According to r²SCAN+rVV10, amorphous As14Sn11Te75 (remark: a learned potential made the glass; this method failed its lab check; its conductivities tend to be low) has a Allen-Feldman thermal conductivity (100 K) of 0.136 W/(m K), a Allen-Feldman thermal conductivity (150 K) of 0.140 W/(m K), a Allen-Feldman thermal conductivity (200 K) of 0.142 W/(m K), a Allen-Feldman thermal conductivity (250 K) of 0.143 W/(m K), a Allen-Feldman thermal conductivity (400 K) of 0.144 W/(m K) and a Allen-Feldman thermal conductivity (500 K) of 0.144 W/(m K).

At the r²SCAN+rVV10 level, amorphous Si29B27Al25Ge19 oxide (remark: a learned potential made the glass; this method failed its lab check; its conductivities tend to be low) shows a Allen-Feldman thermal conductivity (600 K) of 0.868 W/(m K).

At the r²SCAN+rVV10 level, a-Si₀.₇₂Zn₀.₂₈O₁.₇₂ (remark: a learned potential made the glass; this method failed its lab check; its conductivities tend to be low) shows a Allen-Feldman thermal conductivity (600 K) of 0.902 W/(m K).

At the r²SCAN+rVV10 level, amorphous Zn74Sn26 oxide (remark: a learned potential made the glass; this method failed its lab check; its conductivities tend to be low) shows a Allen-Feldman thermal conductivity (600 K) of 0.913 W/(m K).

According to r²SCAN+rVV10, a-In₀.₆₁Al₀.₃₉O₁.₅ (remark: a learned potential made the glass; this method failed its lab check; its conductivities tend to be low) has a Allen-Feldman thermal conductivity (600 K) of 0.922 W/(m K).

According to r²SCAN+rVV10, a-As₄₂Se₅₈ (remark: a learned potential made the glass; this method failed its lab check; its conductivities tend to be low) has a Allen-Feldman thermal conductivity (100 K) of 0.136 W/(m K), a Allen-Feldman thermal conductivity (150 K) of 0.146 W/(m K), a Allen-Feldman thermal conductivity (200 K) of 0.150 W/(m K), a Allen-Feldman thermal conductivity (250 K) of 0.152 W/(m K), a Allen-Feldman thermal conductivity (400 K) of 0.155 W/(m K) and a Allen-Feldman thermal conductivity (500 K) of 0.156 W/(m K).

At the r²SCAN+rVV10 level, a-As₃₀Ge₂₀Sn₁₅Te₃₅ (remark: a learned potential made the glass; this method failed its lab check; its conductivities tend to be low) shows a Allen-Feldman thermal conductivity (100 K) of 0.146 W/(m K), a Allen-Feldman thermal conductivity (150 K) of 0.152 W/(m K), a Allen-Feldman thermal conductivity (200 K) of 0.155 W/(m K), a Allen-Feldman thermal conductivity (250 K) of 0.156 W/(m K), a Allen-Feldman thermal conductivity (400 K) of 0.158 W/(m K) and a Allen-Feldman thermal conductivity (500 K) of 0.158 W/(m K).

According to r²SCAN+rVV10, a-In₀.₅Sn₀.₂₇Ga₀.₁₄Al₀.₀₉O₁.₆₃₅ (remark: a learned potential made the glass; this method failed its lab check; its conductivities tend to be low) has a Allen-Feldman thermal conductivity (100 K) of 0.435 W/(m K), a Allen-Feldman thermal conductivity (150 K) of 0.572 W/(m K), a Allen-Feldman thermal conductivity (200 K) of 0.666 W/(m K), a Allen-Feldman thermal conductivity (250 K) of 0.732 W/(m K), a Allen-Feldman thermal conductivity (400 K) of 0.835 W/(m K) and a Allen-Feldman thermal conductivity (500 K) of 0.865 W/(m K).

At the r²SCAN+rVV10 level, amorphous C43H29N15Si13 at 1.940 g/cm³ (remark: a learned potential made the glass; this method failed its lab check; its conductivities tend to be low) shows a Allen-Feldman thermal conductivity (600 K) of 1.04 W/(m K).

At the r²SCAN+rVV10 level, melt-quenched amorphous Al2O3-HfO2 (molar ratio 36.1:63.9) (remark: a learned potential made the glass; this method failed its lab check; its conductivities tend to be low) shows a Allen-Feldman thermal conductivity (100 K) of 0.382 W/(m K), a Allen-Feldman thermal conductivity (150 K) of 0.567 W/(m K), a Allen-Feldman thermal conductivity (200 K) of 0.716 W/(m K), a Allen-Feldman thermal conductivity (250 K) of 0.829 W/(m K), a Allen-Feldman thermal conductivity (400 K) of 1.02 W/(m K) and a Allen-Feldman thermal conductivity (500 K) of 1.08 W/(m K).

According to r²SCAN+rVV10, a-C₀.₄₈B₀.₄₂Si₀.₁ (2.847 g/cc) (remark: a learned potential made the glass; the glass is under strong stress; this method failed its lab check; its conductivities tend to be low) has a Allen-Feldman thermal conductivity (600 K) of 2.38 W/(m K).

At the r²SCAN+rVV10 level, a-Zn₀.₅₁Al₀.₃₅Ga₀.₀₇Mg₀.₀₇O₁.₂₁ (remark: a learned potential made the glass; this method failed its lab check; its conductivities tend to be low) shows a Allen-Feldman thermal conductivity (100 K) of 0.442 W/(m K), a Allen-Feldman thermal conductivity (150 K) of 0.604 W/(m K), a Allen-Feldman thermal conductivity (200 K) of 0.718 W/(m K), a Allen-Feldman thermal conductivity (250 K) of 0.798 W/(m K), a Allen-Feldman thermal conductivity (400 K) of 0.927 W/(m K) and a Allen-Feldman thermal conductivity (500 K) of 0.967 W/(m K).

At the r²SCAN+rVV10 level, a-Ta₀.₇₁Al₀.₁₇Y₀.₁₂O₂.₂₁ (remark: a learned potential made the glass; this method failed its lab check; its conductivities tend to be low) shows a Allen-Feldman thermal conductivity (100 K) of 0.356 W/(m K), a Allen-Feldman thermal conductivity (150 K) of 0.482 W/(m K), a Allen-Feldman thermal conductivity (200 K) of 0.571 W/(m K), a Allen-Feldman thermal conductivity (250 K) of 0.637 W/(m K), a Allen-Feldman thermal conductivity (400 K) of 0.750 W/(m K) and a Allen-Feldman thermal conductivity (500 K) of 0.788 W/(m K).

At the r²SCAN+rVV10 level, a-C₀.₈₅Si₀.₁₅ (2.106 g/cc) (remark: a learned potential made the glass; this method failed its lab check; its conductivities tend to be low) shows a Allen-Feldman thermal conductivity (100 K) of 0.414 W/(m K), a Allen-Feldman thermal conductivity (150 K) of 0.677 W/(m K), a Allen-Feldman thermal conductivity (200 K) of 0.897 W/(m K), a Allen-Feldman thermal conductivity (250 K) of 1.07 W/(m K), a Allen-Feldman thermal conductivity (400 K) of 1.41 W/(m K) and a Allen-Feldman thermal conductivity (500 K) of 1.54 W/(m K).

At the r²SCAN+rVV10 level, a-Ge₁₇Sb₃₅Se₄₈ (remark: a learned potential made the glass; this method failed its lab check; its conductivities tend to be low) shows a Allen-Feldman thermal conductivity (100 K) of 0.138 W/(m K), a Allen-Feldman thermal conductivity (150 K) of 0.145 W/(m K), a Allen-Feldman thermal conductivity (200 K) of 0.148 W/(m K), a Allen-Feldman thermal conductivity (250 K) of 0.149 W/(m K), a Allen-Feldman thermal conductivity (400 K) of 0.151 W/(m K) and a Allen-Feldman thermal conductivity (500 K) of 0.151 W/(m K).

According to r²SCAN+rVV10, a-C₂₃O₆Si₇₁ (2.424 g/cc) (remark: a learned potential made the glass; this method failed its lab check; its conductivities tend to be low) has a Allen-Feldman thermal conductivity (600 K) of 0.840 W/(m K).